Calculated properties

r²SCAN+rVV10 run on amorphous Al₂O₃ with 7.2 OH/nm², diethylzinc adsorbed on a full inhibitor layer of (dimethylamino)trimethylsilane (bound by SiMe3(NMe2) + H* → SiC3H9* + C2H7N; 2.7 per nm²), less one molecule per cell,, A = 1.11 nm² per cell (remark: one patch of a glass that a learned potential made; the slab has a lower form) finished: closest Zn···O contact, Zn of the molecule to O of the surface = 2.18 Å, height of the precursor Zn atom above the topmost heavy atom of the undisturbed layer = -1.8 Å, net QTAIM (Bader) charge of the adsorbed species = -0.03 e